crystal & functional & remark & result \\
\hline
monolayer ZrS3 on RuAl(110) & r2SCAN+rVV10 & the sheet didn't stay whole & work of separation without relaxation 2.975 J m⁻²; interfacial separation d$_{int}$ 1.993 Å; WF of the contact 4.837 eV; vacuum level (VL) shift due to the added sheet 0.228 eV \\
Cr/AlGaAs$_2$(110) Schottky contact & r2SCAN with HSE06 band edges & this method failed a lab check: a barrier's change between two contacts on one III–V crystal; this method failed a lab check: a barrier's change between two nitrides or other such compounds on Si or Ge & n-type Schottky barrier 0.52 eV; p-type Schottky barrier 1.22 eV \\
amorphous Zn$_{0.6}$Hf$_{0.4}$O$_{1.4}$/GaN insulator-semiconductor interface & r²SCAN & a learned potential made the glass & gate dielectric density 7.384 g/cc; electronic dielectric constant of the gate insulator 4.039 \\
SiO$_2$(100) [P4$_1$2$_1$2] deposited on cubic FeCo(110) & r2SCAN+rVV10 & this method missed its lab check & film's out-of-plane static permittivity 4.11 \\
ZrO$_2$(210) (polar orthorhombic hafnia type) with a Cu$_3$Au(111) overlayer & r2SCAN+rVV10 & this method failed a lab check: a work of adhesion's change between two substrates & interface separation energy 1.04 J m⁻²; work of adhesion (limited to the metal's work of cohesion) 1.04 J m⁻²; angle of contact 111 degrees \\
a-SiO$_2$/largely crystalline HfO$_2$ with a layer of (Cs,Mg)O$_x$, Cs:Mg = 75:25 & r2SCAN with HSE06's opening & a learned potential made the glass & calculated slab energy gap (E$_c$ − E$_v$) 4.074 eV \\
K$_x$Ag$_{1-x}$TaO$_3$ (x = 0.5)–BiScO$_3$ heterointerface, pseudomorphic on GdScO$_3$(001) & a dielectric-dependent hybrid+SOC & this method failed a lab check: barrier for electrons & conduction band offset (BiScO$_3$ relative to K$_{0.5}$Ag$_{0.5}$TaO$_3$) 0.470 eV \\
rhombohedral RbDyO$_2$(0001) deposited on tetragonal Bi$_2$O$_2$Te(101) & r2SCAN+rVV10 & - & work of separation per unit area 0.27 J m⁻²; closest atomic contact across the interface 3.09 Å; dipole potential step across the interface -1.90 eV \\